Crystal	Symmetry	Case	Functional	Remark	Result	experiment
IrCS4	P21/c	+0.75% uniaxial strain along [100]	GGA-PBEsol	-	atomic volume 17.7 Å³/atom	-
cubic PbTiO<sub>3</sub>	Pm-3m	-	GGA-PBE	-	G<sub>Hill</sub> 91.08 GPa; aggregate Young's modulus Y (VRH) 232.2 GPa; single-crystal elastic constant C11 283.7 GPa; single-crystal elastic constant C12 116.2 GPa; single-crystal elastic constant C44 96.34 GPa	C11 234 GPa (cubic paraelectric, 783 K), C44 62 GPa (cubic paraelectric, 783 K); PbTiO3 (P4mm): Young's modulus 81 GPa (298 K)
tetragonal Co1 Ga8 Y2	P4/mmm	(110) in-plane biaxial strain of +2.4%, no out-of-plane cell relaxation	LDA	-	N(E) within ~0.4 eV of E<sub>F</sub> 0.349 states/eV per atom; energy relative to the unstrained structure 13.08 meV atom⁻¹; direction-averaged in-plane stress σ<sub>ip</sub> (positive for tension) 4.923 GPa	-
ZnCo2Ge	Fm-3m	on the lattice of MnCo2Ge	r²SCAN	-	net magnetic moment μ 0.25 μB per atom	-
hexagonal Pd2 Se1 Te1	P-6m2	under biaxial strain of -1% in the (0001) plane	GGA-PBE	-	lattice constant a 4.021 Å; length of lattice vector c 5.789 Å; crystallographic density D<sub>x</sub> 8.593 g cm⁻³; mean NN distance 2.729 Å; d<sub>min</sub>(Pd–first shell) 2.722 Å; longest Pd–neighbour distance in the first coordination sphere 2.947 Å	-
orthorhombic As1 Ga1 Ni2	Pmc2<sub>1</sub>	under +4.5% shear between [010] and [001]	LAK	-	N(E) within ~0.2 eV of E<sub>F</sub> 0.340 states/eV per atom	-
orthorhombic Mo2 Ta1	Fmmm	under biaxial strain of +0.75% in the (001) plane	GGA-PBE	-	N(E) within ~0.2 eV of E<sub>F</sub> 0.544 states/eV per atom; energy relative to the unstrained structure 2.009 meV atom⁻¹; direction-averaged in-plane stress σ<sub>ip</sub> (positive for tension) 2.643 GPa	-
As1 Bi2 Sb1 Se3 Te3	-	isolated sheet, under an in-plane biaxial strain of +2%	GGA-PBEsol	-	mean NN distance 2.830 Å; geometric thickness (center to center of the outermost atoms) 7.165 Å; d<sub>min</sub>(Bi–first shell) 2.844 Å; longest Bi–neighbour distance in the first coordination sphere 3.248 Å	-
rhombohedral Au1 In1 Na6 S4	R-3	-	GGA-PBE	doubtful	hole conductivity effective mass (directional harmonic mean) 1.080 m_e	-
FeSi-type RuSi	P213	-	SevenNet-0 (machine-learned potential)	-	ΔE<sub>f</sub> -0.68 eV per atom	RuSi (phase not stated): formation enthalpy -84.5 kJ/mol, or -0.438 eV/atom (298 K)
orthorhombic Fe1 Mn1 Ni3 Pd3	Amm2	+1.5% strain applied along the [010] axis	MACE-MPA-0 (machine-learned potential)	-	atomic volume 13.3 Å³/atom	-
tetragonal Hg2 S1 Te1	P4/nmm	at a pressure of 3 GPa	r²SCAN+rVV10	-	N(E) within ~0.2 eV of E<sub>F</sub> 0.463 states/eV per atom	-
simple cubic Sn	-	at a pressure of 0.5 GPa	r²SCAN	-	bulk elastic modulus 56 GPa	Sn (I41/amd) at ambient pressure: bulk modulus 53 GPa
Mo2 S6 W1	-	isolated sheet, under an in-plane biaxial strain of +1.6%	GGA-PBEsol	-	energy relative to the unstrained structure 7.342 meV atom⁻¹; mean in-plane 2D stress (positive = tensile) 2.667 N/m	-
B1 InP	-	-	GGA-PBE	-	N(E) within ~0.2 eV of E<sub>F</sub> 0.556 states/eV per atom; mean Fermi speed 7.052 10⁵ m/s; G<sub>Hill</sub> 35.34 GPa; aggregate Young's modulus Y (VRH) 91.52 GPa; ΔE relative to the ZB phase 243.8 meV atom⁻¹	InP (F-43m): shear modulus 33 GPa; InP (zincblende, F-43m): Young's modulus 93.8 GPa (isotropic polycrystal average)
B2 MnAu	-	under biaxial strain of -3% in the (111) plane	SevenNet-l3i5 (machine-learned potential)	-	atomic volume 16.4 Å³/atom	-
InGaO3	R32	-0.5% biaxial strain in the (11-20) plane	GGA-PBE	-	lattice strain Δd/d<sub>0</sub> of the (11-20) planes 0.435 %	-
CoPtNi2	Cmmm	-	PET-OMat-S (machine-learned potential)	-	minimum optical phonon frequency ω<sub>min</sub> at the Γ point (imaginary modes negative) 99.18 1/cm	-
tetragonal Ba3 O9 Ti2 Zr1	P4mm	-	PW91	doubtful: it includes the strain energy of another functional's geometry	ΔE<sub>f</sub> -3.35 eV per atom	-
orthorhombic Ca1 F4 Mg1	Cmc2<sub>1</sub>	-	HSE06@PBE	-	calculated bandgap 8.84 eV	-
IrNi3	Pmm2	-	GGA-PBEsol	-	bulk elastic modulus 255 GPa	-
rhombohedral Cr1 O3 V1	R32	under biaxial strain of -1% in the (0001) plane	MACE-MPA-0 (machine-learned potential)	-	energy relative to the unstrained structure 2.126 meV atom⁻¹; direction-averaged in-plane stress σ<sub>ip</sub> (positive for tension) -3.288 GPa	-
trigonal Cd1 Pb1 S2	P3m1	at a pressure of 3 GPa	r²SCAN	-	hole conductivity effective mass (directional harmonic mean) 0.640 m_e	-
trigonal Hg1 S2 Zn1	P3m1	under biaxial strain of -0.5% in the (10-10) plane	GGA-PBEsol	-	length of lattice vector c 6.546 Å; crystallographic density D<sub>x</sub> 6.201 g cm⁻³; mean NN distance 2.373 Å; d<sub>min</sub>(Hg–first shell) 2.502 Å; longest Hg–neighbour distance in the first coordination sphere 2.514 Å; lattice strain Δd/d<sub>0</sub> of the (10-10) planes 0.542 %	-
hexagonal Al1 Ga1 O6 Sc2	P-6m2	-0.75% strain applied along the [1-100] axis	SevenNet-l3i5 (machine-learned potential)	-	atomic volume 10.9 Å³/atom	-
orthorhombic Ag2 Ga2 Se3 Te1	Fmm2	-	MACE-MPA-0 (machine-learned potential)	-	bulk elastic modulus 42 GPa	-
tetragonal Co1 Cu1 Ni1	I4mm	-	PET-OMat-S (machine-learned potential)	-	minimum optical phonon frequency ω<sub>min</sub> at the Γ point (imaginary modes negative) 157.8 1/cm	-
orthorhombic Li1 Na1 O6 Ta2	Cmmm	-	TPSS	doubtful: it includes the strain energy of another functional's geometry	ΔE<sub>f</sub> -2.63 eV per atom	-
rhombohedral In1 N4 Sc3	R-3m	-4.5% strain applied along the [0001] axis	GGA-PBEsol	-	hole conductivity effective mass (directional harmonic mean) 0.589 m_e; energy relative to the unstrained structure 26.28 meV atom⁻¹; uniaxial normal stress (compression negative) -15.71 GPa	-
monoclinic C2 Na1 O6 Y1	C2	-	GGA-PBE	-	d<sub>min</sub>(Na–first shell) 2.394 Å; longest Na–neighbour distance in the first coordination sphere 2.616 Å	-
monoclinic O5 Sb1 Ta1	Pm	-	GGA-PBEsol	-	calculated minimum vertical band gap 2.268 eV	-
vacancy-ordered double perovskite K<sub>2</sub>SnBr<sub>6</sub>	Fm-3m	-	PBE0@PBE	-	calculated bandgap 2.99 eV	-